DFT results

K2Mn3(HPO3)4 (R-3m) / r2SCAN+U / shear elastic modulus 29 GPa / elastic modulus (E) 77 GPa
NaMn3S6 (P-3m1) / r2SCAN / shear elastic modulus 20 GPa / elastic modulus (E) 49 GPa
Ca2AlO3Br (P4/nmm) / r2SCAN / shear elastic modulus 33 GPa / elastic modulus (E) 79 GPa
Ca2Al2Sn2O9 (Pbcn) / r2SCAN / shear elastic modulus 67 GPa / elastic modulus (E) 173 GPa